Compound & Case & Theory & Remark & log10 of the uptake rate on nitrided Si over that on SiO$_{2}$ at 150 °C & log10 of the uptake rate on nitrided Si over that on SiO$_{2}$ at 250 °C & log10 of the uptake rate on nitrided Si over that on SiO$_{2}$ at 350 °C \\
\hline
Si(100)-(2×1), with one NH2 and one H on each dimer, and every NH2 on the same side of the row versus amorphous SiO2 with 4.1 OH per nm² & initial uptake of (cyclopentadienyl)tris(dimethylamido)hafnium with no inhibitor, 10 Pa precursor partial pressure & transition-state theory on HSE06-D3(BJ)//r2SCAN+rVV10 (no better than guessing on published processes) & r2SCAN+rVV10 missed its lab check on sticking probabilities; first steps on ideal surfaces, not a film's selectivity; one patch of a glass that a learned potential made; the slab has a lower form; this approach missed its lab check on selectivity & -6.1 & -6.6 & -7.0 \\